Computed values

At the r²SCAN ΔSCF on r²SCAN+rVV10 geometries level, a surface N atom (bonded to 3 Si; 1.2 Å below the surface's top heavy atom; one of 3 alike) of β-Si3N4(0001) with 6.0 OH and 6.0 NH per nm² (remark: its lab check passed, but had no case like this; the surface is metastable, as it has a lower form) shows an E_B(N 1s) (E_vac = 0, calibrated to one experimental line) of 402.98 eV, a N 1s binding energy shift relative to the substrate peak of 0.15 eV, an initial-state N 1s chemical shift referenced to the substrate signal of -0.22 eV and a final-state contribution to the N 1s core-level shift relative to the substrate peak of 0.37 eV.